Simulation summary

Q: What does PBEsol+D3 give for neutral Li in an interstitial position in AlBa<sub>3</sub>As<sub>3</sub> (Cmce) (pure-element reservoirs, 28-atom supercell) (remark: doubtful: it includes the strain energy of another functional's geometry)?
A: The formation energy is 0.25 eV.